DFT results

| formula | space group | case | theory | remark | result | lab value |
|---|---|---|---|---|---|---|
| Bi2Hg(10-13) | No. 164 | - | GGA-PBEsol | - | surface formation energy 0.39 J/m² | - |
| Y4SnN3 | P63/mmc | - | r2SCAN meta-GGA | - | atomic volume 17.7 Å^3/atom | - |
| TiNbB2 | Amm2 | - | isotropic Eliashberg theory in r²SCAN | - | isotropic Eliashberg Tc (r2SCAN) 0.0 K | - |
| Hf2Sb3Sc3(10-12) | No. 193 | - | r²SCAN+rVV10 | - | surface formation energy 1.50 J/m² | - |
| 2H-tin(IV) sulfide | - | - | HSE06+D3 | - | theoretical smallest direct gap 2.84 eV; theoretical E_gap with SO coupling 2.19 eV; density ρ 4.64 g/cc; formation energy ΔEcp relative to the most competing phases -81 meV atom⁻¹ | smallest direct gap 2.88 eV (CdI2 type, single crystal, forbidden direct transitions, optical absorption), band gap 2.22 eV (single crystal, n-type, grown by chlorine vapor transport), density 4.5 g/cm³ (berndtite, synthetic) |
| AlCuP2S6 | No. 146 | - | r²SCAN+rVV10 | - | largest e33 over all crystal orientations 0.19 C m⁻²; maximum longitudinal piezoelectric strain coefficient 4.0 pC/N; largest g33 over all crystal orientations 66.4 mV m/N; maximum shear-mode piezoelectric charge coefficient 7.8 pC/N; hydrostatic piezoelectric strain constant 2.2 pC/N; max. k_t² 0.7 % | - |
| gamma-In2Se3 | P61 | - | MPB, on r²SCAN+rVV10 with the gap of HSE06 | - | min. pitch of two adjacent waveguides operating at 1550 nm 1456 nm | - |
| Sc2SiTe | R-3m | - | Boltzmann equation in the hybrid HSE06 | - | relative weight of the Wigner coherence term in κ_lat at 300 K (BTE with the HSE06 hybrid functional) 0.86 %; mean relative phonon linewidth at 300 K (BTE, HSE06) 0.82 % | - |
| B4CrV | No. 191 | - | r2SCAN meta-GGA | - | net magnetic moment μ 0.00 μB/atom | - |
| F5LiZn2 | No. 63 | - | strained cells' levels (r²SCAN, without spin-orbit coupling) | - | deformation potential constant E1 for electrons 3.3 eV | - |
| pyrochlore-type lanthanum zirconate | - | - | HSE06 hybrid DFT | - | theoretical smallest direct gap 5.60 eV | - |
| LaO6RuSrZn | No. 7 | - | Boltzmann equation in r²SCAN | without scattering by spins | κL anisotropy (max/min) at 300 K from the r²SCAN phonon BTE 1.29; minimum principal component of κph(300 K) from the BTE at the r²SCAN level 2.63 W/m·K; average lattice thermal conductivity at 300 K (r2SCAN) 3.02 W/m·K | - |
| Mg2N2Sr | No. 164 | - | TASK | - | theoretical difference between the minimum direct gap and the fundamental gap with the TASK functional 0.30 eV | - |
| As2Nd3Se(103) | No. 71 | - | r2SCAN meta-GGA | - | surface formation energy 0.66 J/m² | - |
| Ba3Tl4Pb7 | C2/m | - | r2SCAN meta-GGA | - | E_f -0.39 eV per atom | - |
| sudburyite (palladium antimonide) | - | wavelength: 633, thickness: 10 | PBEsol, for the best-conducting or the mean polarisation | - | lowest plasmon energy for the most conductive or the average polarisation 14.70 eV | - |